DFT results

clean Mo(100) surface after uptake of 20.2 F atoms/nm², removal of one surface atom as MoF4(g), 0.79 nm² surface cell by rev-vdW-DF2//r2SCAN+rVV10 (remark: not checked against measurements; a rebuilt layer, which a real surface needn't reach; an upper bound; r2SCAN+rVV10's magnetism here may be an artefact) -> minimum removal energy over the sites sampled, any ligands coming from the surface 1.95 eV
initially bare Ir(100), after adsorbing 13.6 H per nm², removal of one surface atom as Ir(g), 1.18 nm² cell by rev-vdW-DF2//r2SCAN+rVV10 (remark: not checked against measurements; an upper bound) -> minimum removal energy over the sites sampled, any ligands coming from the surface 8.81 eV
AlN(10-10), with one OH on each top Al and one H on each top N, after adsorbing 4.3 HCl per nm², removal of one surface atom as AlCl3(g), 0.93 nm² surface cell by RPBE//r2SCAN+rVV10 (remark: not checked against measurements; a rebuilt layer, which a real surface needn't reach; an upper bound; the starting surface has a lower form) -> minimum removal energy over the sites sampled, any ligands coming from the surface 3.12 eV
Ru(0001) precovered with 1/4 ML O in hcp hollow sites (2×2) after adsorption of 4.0 Cl atoms per nm², removal of one surface atom as RuO2Cl2(g), 1.01 nm² surface cell by r2SCAN+rVV10 (remark: not checked against measurements; a rebuilt layer, which a real surface needn't reach; an upper bound) -> minimum removal energy over the sites sampled, any ligands coming from the surface 9.42 eV
rearranged form of bare β-Ga2O3(010), after replacing 7.3 O per nm² by 2 F each, removal of one surface atom as GaF3(g), 1.37 nm² cell by rev-vdW-DF2//r2SCAN+rVV10 (remark: not checked against measurements; a rebuilt layer, which a real surface needn't reach; an upper bound) -> minimum removal energy over the sites sampled, any ligands coming from the surface 3.95 eV
α-Al2O3(0001) bearing 15.3 bridging OH groups per nm², after uptake of 4.4 HCl per nm², removal of one surface atom as H2O(g), 1.37 nm² surface cell by RPBE//r2SCAN+rVV10 (remark: not checked against measurements; an upper bound) -> minimum removal energy over the sites sampled, any ligands coming from the surface 0.85 eV
Si(111), with one Cl on each top Si atom, after adsorbing 6.9 Cl per nm², removal of one surface atom as SiCl3(g), 1.15 nm² cell by RPBE//r2SCAN+rVV10 (remark: not checked against measurements; a rebuilt layer, which a real surface needn't reach; an upper bound) -> minimum removal energy over the sites sampled, any ligands coming from the surface 0.70 eV
(101)-oriented α-cristobalite SiO2 with a starting surface fluorine density of 4.9 atoms/nm² and HF then adsorbed to 4.9 molecules/nm², removal of one surface atom as SiF4(g), 1.63 nm² surface cell by HSE06//r2SCAN+rVV10 (remark: not checked against measurements; a rebuilt layer, which a real surface needn't reach; an upper bound) -> minimum removal energy over the sites sampled, any ligands coming from the surface 1.93 eV
rearranged F-bearing amorphous HfO2 surface in which 5.0 O atoms per nm² have each been replaced by 2 F, removal of one surface atom as HfF4(g), 1.20 nm² surface cell by rev-vdW-DF2//r2SCAN+rVV10 (remark: not checked against measurements; a rebuilt layer, which a real surface needn't reach; an upper bound; one patch of a glass that a learned potential made) -> minimum removal energy over the sites sampled, any ligands coming from the surface 2.64 eV
clean Pd(110) surface after uptake of 7.0 Cl atoms/nm², removal of one surface atom as PdCl2(g), 0.86 nm² surface cell by r2SCAN+rVV10 (remark: not checked against measurements; an upper bound; its electronic state is in doubt; r2SCAN+rVV10's magnetism here may be an artefact) -> minimum removal energy over the sites sampled, any ligands coming from the surface 4.71 eV
Si0.5Ge0.5(100)-(2×1), with one H on each dimer atom, after adsorbing 2.4 HF per nm², removal of one surface atom as SiF3(g), 1.23 nm² surface cell by r2SCAN+rVV10 (remark: not checked against measurements; a rebuilt layer, which a real surface needn't reach; an upper bound; one random arrangement of the alloy) -> minimum removal energy over the sites sampled, any ligands coming from the surface 3.08 eV
clean Cu(100) surface after uptake of 15.8 N atoms/nm², removal of one surface atom as Cu(g), 1.01 nm² surface cell by rev-vdW-DF2//r2SCAN+rVV10 (remark: not checked against measurements; a rebuilt layer, which a real surface needn't reach; an upper bound) -> minimum removal energy over the sites sampled, any ligands coming from the surface 4.13 eV
initially bare CoSi2(111), ending in a Si-Co-Si trilayer, after adsorbing 8.2 H per nm², removal of one surface atom as SiH4(g), 1.10 nm² surface cell by RPBE//r2SCAN+rVV10 (remark: not checked against measurements; an upper bound) -> minimum removal energy over the sites sampled, any ligands coming from the surface 2.18 eV
initially clean NiSi(010) (Pnma setting, b the shortest axis) after adsorption of 10.6 F/nm², removal of one surface atom as SiF4(g), 1.13 nm² surface cell by RPBE//r2SCAN+rVV10 (remark: not checked against measurements; a rebuilt layer, which a real surface needn't reach; an upper bound; the starting surface has a lower form) -> minimum removal energy over the sites sampled, any ligands coming from the surface -0.06 eV
initially bare TiN(100) after substitution of 5.6 N per nm², each by 2 O, removal of one surface atom as TiO2(g), 0.71 nm² surface cell by rev-vdW-DF2//r2SCAN+rVV10 (remark: not checked against measurements; a rebuilt layer, which a real surface needn't reach; an upper bound) -> minimum removal energy over the sites sampled, any ligands coming from the surface 7.32 eV
wurtzite-phase ZnO(0001), hydroxylated at 5.6 bridging OH per nm², with a subsequently adsorbed load of 3.7 HF per nm², removal of one surface atom as ZnF2(g), 1.08 nm² surface cell by rev-vdW-DF2//r2SCAN+rVV10 (remark: not checked against measurements; a rebuilt layer, which a real surface needn't reach; an upper bound; the polar slab has an unscreened field) -> minimum removal energy over the sites sampled, any ligands coming from the surface 3.98 eV
initially bare a-InGaZnO4 after replacement of 6.0 O/nm² with Cl (2 Cl per O replaced), removal of one surface atom as GaCl3(g), 1.16 nm² surface cell by HSE06//r2SCAN+rVV10 (remark: not checked against measurements; a rebuilt layer, which a real surface needn't reach; an upper bound; one patch of a glass that a learned potential made) -> minimum removal energy over the sites sampled, any ligands coming from the surface 0.07 eV
initially bare MgO(100) surface at HBr coverage of 11.4 nm⁻², removal of one surface atom as MgBr2(g), 1.41 nm² surface cell by RPBE//r2SCAN+rVV10 (remark: not checked against measurements; a rebuilt layer, which a real surface needn't reach; an upper bound) -> minimum removal energy over the sites sampled, any ligands coming from the surface 1.46 eV
InP(110) + 20.4 F/nm² (adsorbed on the bare surface), removal of one surface atom as PF3(g), 1.47 nm² surface cell by HSE06//r2SCAN+rVV10 (remark: not checked against measurements; a rebuilt layer, which a real surface needn't reach; an upper bound) -> minimum removal energy over the sites sampled, any ligands coming from the surface 0.06 eV
initially bare monoclinic ZrO2(-111), after adsorbing 5.3 HCl per nm², removal of one surface atom as H2O(g), 1.33 nm² cell by rev-vdW-DF2//r2SCAN+rVV10 (remark: not checked against measurements; a rebuilt layer, which a real surface needn't reach; an upper bound) -> minimum removal energy over the sites sampled, any ligands coming from the surface 1.34 eV
F-substituted β-Si3N4(10-10) (3.0 N nm⁻² removed from the bare surface, 3 F added per N removed), removal of one surface atom as SiF4(g), 1.32 nm² surface cell by rev-vdW-DF2//r2SCAN+rVV10 (remark: not checked against measurements; a rebuilt layer, which a real surface needn't reach; an upper bound) -> minimum removal energy over the sites sampled, any ligands coming from the surface 5.86 eV
originally adsorbate-free Ge(100) with buckled dimer rows in p(2×2) order, with 1.6 HBr nm⁻² added by adsorption, removal of one surface atom as GeBr2(g), 1.28 nm² surface cell by HSE06//r2SCAN+rVV10 (remark: not checked against measurements; an upper bound) -> minimum removal energy over the sites sampled, any ligands coming from the surface 3.57 eV
clean W(110) surface after uptake of 3.5 O atoms/nm², removal of one surface atom as WO3(g), 0.85 nm² surface cell by r2SCAN+rVV10 (remark: not checked against measurements; an upper bound) -> minimum removal energy over the sites sampled, any ligands coming from the surface 12.00 eV
initially bare Ni(100), after adsorbing 4.2 N per nm², removal of one surface atom as Ni(g), 0.96 nm² cell by rev-vdW-DF2//r2SCAN+rVV10 (remark: not checked against measurements; an upper bound; its electronic state is in doubt) -> minimum removal energy over the sites sampled, any ligands coming from the surface 5.83 eV
surface-hydroxylated bixbyite In2O3(111) (3.4 × 10¹⁴ bridging OH/cm²) after HF uptake of 3.4 × 10¹⁴ cm⁻², removal of one surface atom as InF3(g), 1.78 nm² surface cell by HSE06//r2SCAN+rVV10 (remark: not checked against measurements; a rebuilt layer, which a real surface needn't reach; an upper bound) -> minimum removal energy over the sites sampled, any ligands coming from the surface 5.08 eV
clean (101) surface of anatase TiO2 with 2.6 O nm⁻² exchanged for Br at a ratio of 2 Br per O, removal of one surface atom as TiBr4(g), 1.16 nm² surface cell by rev-vdW-DF2//r2SCAN+rVV10 (remark: not checked against measurements; an upper bound) -> minimum removal energy over the sites sampled, any ligands coming from the surface 5.35 eV
clean Pt(111) surface after uptake of 5.0 O atoms/nm², removal of one surface atom as PtO2(g), 0.80 nm² surface cell by r2SCAN+rVV10 (remark: not checked against measurements; an upper bound) -> minimum removal energy over the sites sampled, any ligands coming from the surface 5.10 eV
NiAl(110) + 1.1 S/nm² (adsorbed on the bare surface), removal of one surface atom as Ni(g), 0.92 nm² surface cell by RPBE//r2SCAN+rVV10 (remark: not checked against measurements; an upper bound) -> minimum removal energy over the sites sampled, any ligands coming from the surface 4.98 eV
RuAl(110) + 12.0 F/nm² (adsorbed on the bare surface), removal of one surface atom as Ru(g), 1.00 nm² surface cell by RPBE//r2SCAN+rVV10 (remark: not checked against measurements; a rebuilt layer, which a real surface needn't reach; an upper bound; r2SCAN+rVV10's magnetism here may be an artefact) -> minimum removal energy over the sites sampled, any ligands coming from the surface 6.82 eV
fluorine-terminated rutile SnO2(110) (terminal F: 4.7 nm⁻², bridging F: 4.7 nm⁻²) after O → 2 F substitution at 4.7 sites/nm², removal of one surface atom as SnF4(g), 1.29 nm² surface cell by HSE06//r2SCAN+rVV10 (remark: not checked against measurements; a rebuilt layer, which a real surface needn't reach; an upper bound; sensitive to the slab's thickness) -> minimum removal energy over the sites sampled, any ligands coming from the surface 0.75 eV
clean Al(110) surface after uptake of 13.3 S atoms/nm², removal of one surface atom as Al(g), 0.90 nm² surface cell by rev-vdW-DF2//r2SCAN+rVV10 (remark: not checked against measurements; a rebuilt layer, which a real surface needn't reach; an upper bound) -> minimum removal energy over the sites sampled, any ligands coming from the surface 4.05 eV
1L-MoS2 after S → Cl exchange of 8.6 S per nm², removal of one surface atom as MoCl5(g), 1.40 nm² surface cell by RPBE//r2SCAN+rVV10 (remark: not checked against measurements; a rebuilt layer, which a real surface needn't reach; an upper bound) -> minimum removal energy over the sites sampled, any ligands coming from the surface 4.70 eV